AlZr₆SiC₄ (P6̄m2), on the lattice of Ti6AlSiC4
functional: DFT (PBE)
electronic density of states near the Fermi level (within about 0.4 eV): 0.331 states/eV per atom